First-principles data

monoclinic ordered Ge0.5Si0.5O2 (P2_1) by GGA-PBE → theoretical Eg 4.38 eV
orthorhombic PbSiGe2 (Pmm2) by PET-OMAD-S (machine-learned potential) → volume 26.0 Å3/atom
L12 Ni3Fe, +1.2% biaxial strain in the (001) plane by EAM (force field) → elastic strain energy 1.402 meV/atom, average in-plane normal stress (+ tensile, − compressive) 1.607 GPa
monoclinic ordered In2S1.5Te1.5 (C2/m) by rev-vdW-DF2 → density of electronic states g(E) within roughly 0.2 eV on either side of the Fermi level 0.152 states/eV per atom
trigonal BaPb2Bi2 (P-3m1) by GGA-PBE → c44 10.27 GPa, Poisson's ratio (Voigt–Reuss–Hill average) 0.412, polycrystalline longitudinal elastic wave velocity vl 1.933 km s⁻¹, transverse elastic wave velocity in the polycrystal 0.748 km s⁻¹, Debye temperature from elastic constants 72.77 K
Mg2HfTiO6 (P4/mmm) by r²SCAN → electron effective mass 0.33 m0
trigonal Nb2ZrN3 (P-3m1) by LDA → density of electronic states g(E) within roughly 0.4 eV on either side of the Fermi level 0.302 states/eV per atom
monoclinic CdHgIn2Al2O8 (Pm), -1.6% biaxial strain in the (001) plane by GGA-PBE → cell length a 5.712 Å, unit-cell edge length b 3.298 Å, lattice constant c 9.520 Å, D_calc 6.848 g/cc, mean nearest-neighbour distance 2.017 Å, smallest first-neighbour distance of indium 2.168 Å
tetragonal MgLaLuO4 (I4mm) by MS2 (remark: doubtful: it includes the strain energy of another functional's geometry) → E_f -3.11 eV per atom
cubic BaSnO3 (Pm-3m), -1.2% biaxial strain in the (110) plane by GGA-PBEsol → theoretical Eg 0.88 eV [expt.: unstrained BaSnO3 (perovskite, Pm-3m): band gap 3.1 eV]
tetragonal ordered W0.5Mo0.5S3 (P4/mmm) by GGA-PBEsol → E_f -0.03 eV per atom
monoclinic CeHf3Si4 (Pm), +0.5% uniaxial strain along [100] by r²SCAN (remark: doubtful) → density of electronic states g(E) within roughly 0.2 eV on either side of the Fermi level 0.573 states/eV per atom
hexagonal SmNd (P6_3/mmc) by GGA-PBEsol → E_f 0.04 eV per atom
trigonal Zn3SSeTe (P3m1) by SevenNet-0 (machine-learned potential) → c44 16.78 GPa, Poisson's ratio (Voigt–Reuss–Hill average) 0.351, polycrystalline longitudinal elastic wave velocity vl 4.054 km s⁻¹, transverse elastic wave velocity in the polycrystal 1.944 km s⁻¹, Debye temperature from elastic constants 224.5 K
orthorhombic Ag2PdSn (Pmm2) by MACE-MPA-0 (machine-learned potential) → volume 18.2 Å3/atom
trigonal ordered In0.75Ga0.25Te (P3m1) by PET-OMAD-S+D3(BJ) (machine-learned potential) → volume 31.4 Å3/atom
orthorhombic YGe (Cmcm), on the lattice of ScGe by GGA-PBEsol → density of electronic states g(E) within roughly 0.2 eV on either side of the Fermi level 0.486 states/eV per atom
rhombohedral Ga4AlP4As (R3m) by GGA-PBEsol → electron effective mass 0.37 m0
trigonal Zr3CN2 (P-3m1), -2% biaxial strain in the (0001) plane by SevenNet-0 (machine-learned potential) → volume 12.3 Å3/atom
monoclinic PtNi3GeSi3 (Pm), -1.5% uniaxial strain along [100] by GGA-PBEsol (remark: doubtful) → elastic strain energy 1.994 meV/atom
MoS2, 2D slab, -2.4% biaxial strain in its plane by RPBE → valence band maximum below the vacuum level 5.72 eV
orthorhombic IrPtSi2 (Pmn2_1) by PET-OMAD-S (machine-learned potential) → E_f -0.77 eV per atom
monoclinic MgZnSi2O6 (Cm), +2% uniaxial strain along [010] by GGA-PBEsol → theoretical Eg^dir 3.317 eV
cubic ordered AlSb0.25As0.75 (P-43m) by PET-MAD-S 1.6 (machine-learned potential) → minimum optical phonon frequency ω_min at the Γ point (imaginary modes negative) 86.71 cm^-1